At the PET-MAD-S 1.6 (machine-learned potential) level, a neutral vacant Ge site (VGe) (site 6 of 11) in ordered Sn0.25Ge0.6875Si0.0625 (P3m1, no. 156) (48-site supercell, all Δμ = 0 relative to the elemental phases) shows a formation enthalpy of 2.8 eV.
According to AM05, a Ta substitutional on Zr (TaZr) in FeB-type zirconium monogermanide (sublattice concentration 1/16) (remark: doubtful: it includes the strain energy of another functional's geometry) has an energy of substitution of 1.6 eV.